First-principles data

Task: estimate the PBEsol on HSE06 geometries result for the mean line of the regular C atoms inside the 3C-SiC in a stack of SiO2 on 3C-SiC(001) (remark: one small model of the interface).
Answer: standard deviation of per-atom C 1s shifts in the initial-state approximation 0.06 eV